Computed values

Crystal & Space group & System & Functional & Remark & Conduction-band effective mass [m_e] \\
\hline
W$_3$S$_4$Se$_2$ & - & sheet, +2.4% biaxial strain in its plane & GLLB-SC & - & 0.28 \\
BiSb3Se3Te3 & - & sheet, -1.2% biaxial strain in its plane & PBEsol & - & 0.10 \\
Pt$_4$SeS$_7$ & - & sheet, +1% biaxial strain in its plane & r²SCAN & - & 0.69 \\
WMo$_3$O$_{12}$ & - & sheet, -1% biaxial strain in its plane & r²SCAN & - & 0.51 \\
Bi$_4$PO$_4$Br & C2/m & - & PBE+D3 & doubtful: the gap is so narrow that the bands may be inverted & 0.14 \\
TiGeSi$_4$N$_8$ & Pm & - & PBE & - & 1.43 \\
defect chalcopyrite CdAl2Te4 & I-4 & +3% biaxial strain in the (001) plane & RPBE+D3 & - & 0.24 \\
ScInN$_2$ & R$\bar{3}$m & - & PBE & - & 0.72 \\
In$_5$P$_4$As & R3m & +2.25% shear strain between [0001] and [1-100] & PBEsol & doubtful: the gap is so narrow that the bands may be inverted & 0.03 \\
cubic SZO & Pm$\bar{3}$m & - & revPBE & - & 0.52 \\
Sn$_2$Ge$_2$SSe$_3$ & Pm & +5.4% shear strain between [010] and [001] & rev-vdW-DF2 & - & 0.22 \\
La$_2$ScAlO$_6$ & C2/m & -1.5% biaxial strain in the (100) plane & LDA & - & 0.84 \\
AlBN$_2$ & R3m & -1% biaxial strain in the (0001) plane & PBEsol & - & 0.42 \\
SnCdO$_2$ & P4mm & at 4 GPa & PBE+D3(BJ) & doubtful: the gap is so narrow that the bands may be inverted & 0.33 \\
Sb2O3 & Fd-3m & +1% biaxial strain in the (001) plane, other dimensions held & LDA & - & 0.81 \\
CdZnSSe & Cm & +1.5% biaxial strain in the (010) plane & PBE & - & 0.10 \\
WMo$_3$Se$_3$Te$_5$ & P3m1 & - & GLLB-SC & - & 0.45 \\
Ca2AlTaO6 & I4/m & - & PBEsol & - & 1.13 \\
Ga$_3$Sc$_2$AlPN$_5$ & P3 & +4.5% biaxial strain in the (11-20) plane, other dimensions held & PBEsol & - & 0.21 \\
rutile-type ZrO2 & P42/mnm & - & r²SCAN & doubtful & 0.82 \\
LiTaO$_3$ (lithium tantalate) & R$\bar{3}$c & - & r²SCAN & doubtful & 0.65 \\
KAlSiO4 & P31c & -2% biaxial strain in the (0001) plane & GLLB-SC & - & 0.54 \\
In$_2$AlP$_3$ & P3m1 & +1.6% uniaxial strain along [0001] & PBE & - & 0.09 \\
W$_3$MoS$_6$Se$_2$ & P3m1 & - & GFN1-xTB (tight binding) & - & 0.87 \\